Heusler Co2NiGe (110) surface (Fm-3m), t_film = 7.9 Å by PET-OMat-S (machine-learned potential) → surface energy 1.67 J/m²